Within HSE06@PBE, ordered Sn0.25Ge0.75Se (space group No. 6) ([010], [001] shear strain component = +2.25%) is found to have a calculated band gap of 1.07 eV.